First-principles data

| Crystal | Symmetry | System | Method | Remark | Result |
|---|---|---|---|---|---|
| Sr2LaSbO6 | P21/c | at 300 K | DFT-r2SCAN | - | phonon frequency at 50% of cumulative κ_lat (grain size 100 nm) 64 1/cm; phonon frequency at 90% of cumulative κ_lat (grain size 100 nm) 204 1/cm |
| Au4Mg2YZr | P4/mmm, No. 123 | - | PBEsol + SOC | - | superconducting pairing gap 0.33 meV; superconducting gap spread 50 %; London length λ_L 54 nm; coherence length 200 nm; electronic heat capacity coefficient renormalised by electron-phonon coupling 19 mJ/(K² mol of formula units); density of states at the Fermi level for both spins 0.57 per eV per atom |
| chalcopyrite lithium gallium telluride | - | at 300 K | r2SCAN+rVV10 | - | κ_lat 5.9 W m⁻¹ K⁻¹; k_L (no isotope scattering) 6.1 W m⁻¹ K⁻¹; κ_L at 100 nm grain size 3.0 W m⁻¹ K⁻¹; lattice thermal diffusivity 4.5 mm²/s; C_V/V 1.31 MJ/(m³ K); heat-capacity-weighted relative anharmonic linewidth (% of phonon frequency) 1.0 |
| GaGeHSr | P3m1, No. 156 | - | DFT-r2SCAN | - | upper limit of the phonon spectrum 1310 1/cm; highest LO phonon frequency at Γ 1294 1/cm; average phonon wavenumber 354 1/cm; Θ_D from the first moment of the phonon DOS 680 K; maximum phonon gap 583 1/cm; energy of zero-point lattice vibrations 65.9 meV per atom |
| MoNTa | P4/nmm, No. 129 | at 300 K | DFT-r2SCAN | - | median velocity of phonons carrying heat along the worst-conducting direction 2.5 km/s; median heat-carrier lifetime in the least thermally conductive direction 42 ps |
| Ge2MgNa4Se6 | C2, No. 5 | - | DFT-r2SCAN | - | static dielectric constant 10.7 |
| Ca2P2Zn | Cmc21, No. 36 | - | DFT-r2SCAN | - | constant-volume specific heat (Cv, 298 K) 0.553 J/g·K |
| AgH4NS4W | I-4, No. 82 | - | r2SCAN+rVV10 | has imaginary modes | most negative vibrational frequency of the lattice -163 1/cm; upper limit of the phonon spectrum 3376 1/cm; highest LO phonon frequency at Γ 3376 1/cm |